First-principles data

Calculations on Pb2BiTe4 (C2/m) with r²SCAN+rVV10 yield an E_form of -0.31 eV/atom.

Calculations on GdInTeO₆ (No. 150) with BEEF-vdW yield an E_form of -1.95 eV/atom.

With r2SCAN, we obtain for Zr₃₆IrAl₁₇C₁₈ (No. 38) an E_form of -0.74 eV/atom.

With r²SCAN+rVV10, we obtain for CoNb₂S₆ (No. 164) an E_form of -0.92 eV/atom.

Calculations on In₉S₈ (No. 160) with r²SCAN+rVV10 yield an E_form of -0.57 eV/atom.

With r²SCAN+rVV10, we obtain for Li₂RhAs (No. 216) an E_form of -0.57 eV/atom.

With r2SCAN, we obtain for Na₂Ba₂(O₂)₃ (No. 12) an E_form of -1.72 eV/atom.

Calculations on Bi₅HfO₇(NO₃)₄F (No. 1) with optB86b-vdW yield an E_form of -1.20 eV/atom.